Simulation summary

An O atom (bonded to 3 Ga; 3.83 Å from the defect) at interstitial H (charge -1; as a hydroxyl; nearest metals Ga at 2.5 Å, Ga at 2.6 Å, Ga at 2.6 Å, Ga at 2.7 Å and Ga at 3.0 Å) in amorphous Ga2O3 was studied in HSE06 on r²SCAN geometries (remark: such values missed their lab check; a learned potential made the glass; metals trap two of the electrons, and in HSE06 such forms are almost never as stable as charge +1), where its ¹⁷O quadrupolar coupling constant C_Q equals 5.68 MHz.
Within rev-vdW-DF2//r²SCAN+rVV10, Cu(111) slab, initially bare, with H surface coverage of 1.5 atoms per square nanometre (0.66 nm² supercell) (remark: r2SCAN+rVV10 missed its lab check on level shifts) is found to have a vacuum level relative to the Fermi level of 5.04 eV and a modification-induced work function change, ΔΦ of -0.02 eV.
Within DFT-PBEsol, ZrO2 (polar orthorhombic Pca2₁) doped with Ba on 6.25% of the cation sublattice and charge-balanced by vacancies on 3.12% of O sites (0 GPa, Zr30Ba2O62 quasirandom supercell, single configuration, single domain, 1-axis on the long axis, 3-axis on the polarization vector as defined from cubic fluorite) (remark: not checked against measurements) is found to have an elastic stiffness coefficient c11 (Voigt notation) of 322 GPa, an elastic stiffness coefficient c22 (Voigt notation) of 301 GPa, an elastic stiffness coefficient c33 (Voigt notation) of 313 GPa, an elastic stiffness coefficient c23 (Voigt notation) of 100 GPa, an elastic stiffness coefficient c13 (Voigt notation) of 98 GPa and an elastic stiffness coefficient c12 (Voigt notation) of 120 GPa.
Within ωB97M-V//ωB97X-D3(BJ), the reaction SeI⁻(g) → Se(g) + I⁻(g) (remark: not checked against measurements) is found to have an E_diss at 0 K of 1.38 eV.
Within HSE06+D3(BJ)//r²SCAN+rVV10, 6-atom Ag cluster on CH3-covered Si(111) with full coverage of one CH3 on each top-layer Si atom (most stable structure located, not reacted with the substrate) (remark: the same calculation in r2SCAN+rVV10 missed its lab check) is found to have a binding energy per atom relative to isolated adatoms (positive = bound) of 1.30 eV, a cohesive energy per atom of the adsorbed cluster, including its bonding to the surface, vs. free atoms (positive = bound) of 1.55 eV and a dissociation energy into adsorbed 4-atom and 2-atom clusters of 2.14 eV.
The ligand transfer F* + Si(CH3)4 → CH3* + SiF(CH3)3, which hands CH3 to a top Si atom (originally bonded to 3 N and 1 F) on β-Si3N4(0001) slab whose surface carries 6.0 F atoms and 6.0 NH species per nm² (1.50 nm² supercell) was studied in r²SCAN+rVV10, where its r(C-Si) at the TS, bond formed equals 1.96 Å, its r(Si-F) at the TS, bond formed equals 2.22 Å, its interatomic Si-C distance in the activated complex (bond cleaved by the reaction) equals 2.30 Å, its interatomic F-Si distance in the activated complex (bond cleaved by the reaction) equals 2.00 Å and its lower-bound estimate of the imaginary harmonic frequency at the transition state equals 212 cm⁻¹.
interstitial oxygen in amorphous indium gallium zinc oxide (In:Ga:Zn = 2:1:1) (charge 0, as a peroxide ion, with O bonded to In at 2.18 Å, Ga at 2.19 Å, In at 2.24 Å, and O bonded to In at 2.11 Å) was studied in DFT-r2SCAN (remark: a learned potential made the glass), where its internuclear separation of the bonded O–O pair equals 1.469 Å, its highest harmonic vibrational frequency of the defect atoms (host fixed) equals 910 cm⁻¹ and its mean Bader charge on those oxygen atoms equals -0.70 e.
Within r²SCAN-D4//ωB97X-D3(BJ), the gas-phase dissociative ionization e⁻ + ZrH3Cl → ZrH3⁺ + Cl + 2 e⁻ (remark: not checked against measurements) is found to have a 0 K thermochemical threshold energy of 12.81 eV.
The reaction Zn* + 2 F* + 2 SiCl4(g) → Zn vacancy + ZnCl2(g) + 2 SiFCl3(g) at a top Zn atom (originally bonded to 5 F) on ZnF2(110) (1.65 nm² cell) was studied in HSE06-D3(BJ)//r²SCAN+rVV10 (remark: r2SCAN+rVV10 missed its lab check on which materials etch), where its overall reaction energy per removed atom equals 1.27 eV.
Within CCSD(T)//ωB97X-D3(BJ), the gas-phase ion-pair formation e⁻ + SeH(NH2) → Se(NH2)⁺ + H⁻ + e⁻ (remark: not checked against measurements) is found to have a 0 K thermochemical threshold energy of 10.59 eV.
Within a mean-field microkinetic model on rev-vdW-DF2 (worse than guessing on published processes), the CpIr(CO)2/purge/H2O/purge sequence for thermal Ir ALD on Ir(211) (doses: 10 Pa for 2 s then 100 Pa for 10 s, with 5 s purges) (remark: this model missed its lab check; every site acts as a step edge in the model; the precursor already loosens a ligand as it lands; the model has no sink for the precursor's carbon, so any that stays limits growth; rests on which adsorbates are assumed to crowd each other; the precursor may go on decomposing, so the real window may end far lower; the film may be impure; near this end, a gap in growth may be false, as a full layer can jam in the model) is found to have an ALD window lower temperature limit, 50–400 °C scan of 250 °C.
Within B2GP-PLYP-D3(BJ)//ωB97X-D3(BJ), the gas-phase DI process e⁻ + Ir(NH2)3 → 2e⁻ + Ir(NH2)2⁺ + NH2 (remark: not checked against measurements; a ground state's spin is unsure) is found to have a 0 K thermochemical threshold energy of 11.47 eV.